Calculated properties

Within PET-OMAD-S (machine-learned potential), TaMo3N4 (tantalum molybdenum nitride) in P2/m (+2.25% uniaxial strain along [001], other dimensions held) is found to have an E_strained − E_unstrained of 10.45 meV atom⁻¹ and a σ (uniaxial, tension positive) of 14.89 GPa. An isolated sheet of MoReS4 (molybdenum rhenium sulfide) (+2% biaxial strain in its plane) was studied in PET-OMAD-S (machine-learned potential), where its E_strained − E_unstrained equals 8.557 meV atom⁻¹ and its avg. in-plane σ_2D (tension > 0) equals 2.388 N/m. ordered Ge0.5Si0.5O2 in C2 (-3% biaxial strain in the (001) plane) was studied in PET-MAD-S 1.6 (machine-learned potential), where its E_strained − E_unstrained equals 6.399 meV atom⁻¹ and its mean in-plane stress (negative in compression) equals -2.306 GPa. Within LDA, K4ZnP2 (potassium zinc phosphide) in C2221 (+1.5% biaxial strain in the (001) plane) is found to have an E_strained − E_unstrained of 1.820 meV atom⁻¹ and a mean in-plane stress (negative in compression) of 0.681 GPa.